Simulation summary

| formula | space group | system | method | density of electronic states g(E) within roughly 0.4 eV on either side of the Fermi level [states/eV per atom] |
|---|---|---|---|---|
| MgRh3B | C2 | Cu substituting for Mg, 1 in 6 | optB86b-vdW | 0.677 |
| CoInSc3 | P6_3/mmc, #194 | rhodium-on-cobalt substitution, 1/6 substitution | DFT-r2SCAN | 0.768 |